| Crystal | Symmetry | System | Theory | Remark | Result | measured |
|---|---|---|---|---|---|---|
| CdCaCl4 | - | isolated sheet | rSCAN | - | IP 8.52 eV | - |
| RuCo3Ni2 | No. 47 | - | DFT-LDA | - | electronic density of states near the Fermi level (within about 0.2 eV) 1.360 states/eV per atom; spin polarization P close to the Fermi level -26.62 %; largest on-site spin moment 1.623 μB | - |
| ZrTi2VSi4 | No. 25 | - | DFT (PBE) | - | mean atomic volume 15.5 A^3/atom | - |
| rock-salt InN | No. 225 | - | DFT (PBEsol) | - | density ρ 8.510 g/cm3; mean distance to the closest neighbouring atom 2.325 angstrom; lattice parameter a 4.650 angstrom; mean N-site bond distance (CN = 8) 2.566 angstrom | InN (P63mc): density = 6.88 g/cm³ |
| ScTe2Bi3Se | No. 160 | - | r2SCAN+D3(BJ) | doubtful: it includes the strain energy of another functional's geometry | formation energy -0.30 eV atom⁻¹ | - |
| TaVS5 | No. 6 | - | DFT-LDA | - | formation energy -0.83 eV atom⁻¹ | - |
| In3GaP4 | No. 215 | -1.2% axial strain in the [110] direction | DFT (PBEsol) | without LO-TO splitting | highest phonon wavenumber at q = 0 (without LO–TO splitting) 331 cm-1 | - |
| montroydite (HgO) | Pnma | - | GW (G0W0@PBE) | - | calculated band-gap energy 2.09 eV | band gap = 1.9 eV (montroydite) |
| PtCo3GeSi3 | No. 6 | - | DFT (PBE) | - | lattice parameter a 5.297 angstrom; lattice parameter b 3.257 angstrom; lattice constant c 6.028 angstrom; density ρ 8.443 g/cm3; mean distance to the closest neighbouring atom 2.315 angstrom; angle between the a and c axes of the conventional cell 90.30 degrees | - |
| Al4Sb3As | No. 215 | - | DFT (PBE) | - | density ρ 4.009 g/cm3; mean distance to the closest neighbouring atom 2.592 angstrom; lattice parameter a 6.101 angstrom; mean Sb-site bond distance (CN = 4) 2.677 angstrom | - |
| Nb3C2 | No. 194 | - | DFT (PBEsol) | - | electronic density of states near the Fermi level (within about 0.2 eV) 0.660 states/eV per atom | - |
| GaAlSb2 | No. 156 | - | B3PW91 | - | calculated direct gap E_g,dir 0.945 eV | - |